## regular Si–Si bond near the relaxed Si₀.₅Ge₀.₅(001)/SiO₂ interface, 0.7 Å into the Si0.5Ge0.5 from interface 2, total charge +1, reaction: Si-H-Si → Si-Si + H on a nearby anion
r²SCAN + harmonic transition-state theory results
remark: one path at one site in one model; the products have a lower arrangement; only H's modes are counted; no tunnelling; not checked against measurements
kinetic isotope effect on the reverse rate, hydrogen over deuterium (at 125 °C): 4.4
kinetic isotope effect on the reverse rate, hydrogen over deuterium (at 400 °C): 2.5

## SiO₂ on strained Si₀.₇₅Ge₀.₂₅(110), lattice-matched in-plane to Si, Si dangling bond (backed by three Si, a centre of the Pb family) near the interface, 0.9 Å into the Si0.75Ge0.25 from interface 1, total charge 0, reaction: Si• + NH3 → Si-NH2 + H
r²SCAN + harmonic transition-state theory results
remark: one path at one site in one model; the bonds that change differ from those named; the released atom ends up bonded, not free; the products have a lower arrangement; only H's modes are counted; no tunnelling; not checked against measurements
kinetic isotope effect on the reverse rate, hydrogen over deuterium (at 125 °C): 1.9
kinetic isotope effect on the reverse rate, hydrogen over deuterium (at 400 °C): 1.6